First-principles data

Formula  Case  Theory  Remark  Anisotropic component (A∥ − A_iso)/2 of the ⁹¹Zr hyperfine tensor [MHz]
baddeleyite (zirconium(IV) oxide)  hydrogen–fluorine defect pair (H_i–F_i), charge -1, spin 1/2, about C1 symmetry, nucleus: Zr with 7 O at 2.06 to 2.28 Å, 3.34 Å from the atom with the most spin  PBEsol on HSE06 geometries  hardly checked against measurements for such a metal; this charge is never the stable one; the orbital term is left out, and may be large; the isotropic part lacks core polarization  -1.51